Calculated properties

At the PBEsol ΔSCF on r2SCAN+rVV10 geometries level, a surface Ir atom (bonded to O and 9 Ir, and to Ti of the adsorbate; 1.2 Å below the adsorbate-free surface's top heavy atom; one of 2 alike) beside reacted TiI4 (split into I3Ti (on Ir and O) and I (on Ir)) on (2×2)-O_fcc/Ir(111) at θ_O = 0.25 (coverage 0.98 per nm²) (remark: its lab check passed, but had no case like this; other products may be lower) shows an Ir 4f7/2 binding energy (referenced to the Fermi level, calibrated to one measured line) of 60.64 eV and an Ir 4f7/2 binding energy shift relative to the substrate peak of -0.17 eV.